Computed values

crystal	system	functional	remark	C_Q(¹⁷O) [MHz]
InGaZnO4 quenched into the amorphous state at 3 K ps⁻¹	O atom (bonded to 2 In and 1 Ga at 1.88 to 2.20 Å), pristine structure from quench run 4	LAK on r²SCAN geometries	such values missed their lab check; a learned potential made the glass	5.13